First-principles data

| crystal | space group | case | functional | result |
|---|---|---|---|---|
| B3 aluminum arsenide | - | complex formed by a Si-on-Al substitution and a Te-on-As substitution (Si_Al–Te_As), charge 0, atom: Si with 3 As at 2.41 Å and 3 Al at 2.93 to 2.94 Å, part of the defect | r²SCAN | ground-state q_Bader(Si) 0.55 e |
| Ta5N6 | P63/mcm | interstitial Si (Si_i) diffusion | r²SCAN | Bader charge on Si at the saddle point 2.20 e; magnetic moment of Si at the transition state 0 μ_B; defect relaxation volume in the saddle-point configuration 14.3 Å³; d_min(Si-N) at the TS 1.76 Å |